non-crystalline InGaZnO4 formed by cooling at 270 kelvin per picosecond, O atom (of a hydroxyl; neighbours Zn at 1.94 Å (which has 4 O), Ga at 2.13 Å (5 O), In at 2.39 Å (6 O); H at 0.991 Å; 0.99 Å from the defect) at interstitial H (charge -1; as a hydroxyl; nearest metals Zn at 2.1 Å, Ga at 2.3 Å, Ga at 2.5 Å, In at 2.9 Å and In at 3.2 Å) | LAK ΔSCF on r2SCAN geometries (remark: a learned potential made the glass; metals trap two of the electrons, and in HSE06 such forms are almost never as stable as charge +1; includes a lasting rearrangement of the glass; without the cell's charged background, about 0.2 eV higher per unit of positive charge) | XPS chemical shift ΔEb of the O 1s level relative to its mean in the defect-free film: 1.36 eV